| compound | space group | system | method | remark | result |
|---|---|---|---|---|---|
| wurtzite GaN | P63mc | Mg on Ga's site next to Zn on Ga's site, charge 0, spin 1, about Cs symmetry, nucleus: N with 2 Ga at 1.92 Å, 1 Zn at 2.08 Å and 1 Mg at 2.09 Å, with the most spin | HSE06 | probably depends on the cell's size | isotropic hyperfine parameter A<sub>iso</sub> of ¹⁴N 9.82 MHz; dipolar hyperfine coupling T of ¹⁴N (A∥ = A<sub>iso</sub> + 2T) 14.6 MHz; ¹⁴N nuclear quadrupole coupling constant 4.28 MHz; EFG asymmetry parameter η 0.47; spin-up minus spin-down electron count in the atom's Voronoi cell 0.648 electrons; N<sub>s</sub>↑ − N<sub>s</sub>↓ in the atom's PAW sphere 0.016 electrons |
| near-interface oxygen vacancy in a-HfO<sub>2</sub>/a-SiO<sub>2</sub> | - | 5.6 Å into the amorphous HfO2 from interface 2, total charge +1, reaction: H in the O vacancy → the vacancy + H on a nearby anion | r2SCAN + harmonic transition-state theory | one path at one site in one model; only H's modes are counted; no tunnelling; not checked against measurements | deuterium kinetic isotope effect (k<sub>H</sub>/k<sub>D</sub>) on the forward rate constant at 125 °C 1.3; deuterium kinetic isotope effect (k<sub>H</sub>/k<sub>D</sub>) on the forward rate constant at 400 °C 1.3 |
| O-adsorbed Ir(100) (θ = 13.6 O/nm², initially adsorbate-free surface) | - | reaction O(g) → O(surface), in-plane supercell area: 1.18 nm2 | rev-vdW-DF2//r2SCAN+rVV10 | r2SCAN+rVV10 missed its lab check | cumulative average reaction energy up to this coverage, starting from zero -4.80 eV |
| ZrO<sub>2</sub> in the tetragonal P42/nmc structure with Ga replacing 12.5% of the cations, charge-balanced by vacancies on 3.12% of the O sites | - | on a (111) polar-phase template at 0% epitaxial strain, in its own energetically favored orientation, one Zr<sub>28</sub>Ga<sub>4</sub>O<sub>62</sub> quasirandom configuration | r2SCAN | the same calculation in r2SCAN+rVV10 missed its lab check; the tetragonal cell is distorted, and is tetragonal only on average | average low-frequency dielectric constant at constant strain 31.4; static κ normal to the film at fixed strain, fourfold axis about 55° off the film normal 26.7; lowest principal low-frequency permittivity at constant strain, electronic plus ionic 24.1; intermediate principal low-frequency dielectric constant at constant strain, ionic plus electronic 34.2; maximum principal value of the clamped static dielectric tensor (constant strain) 35.9 |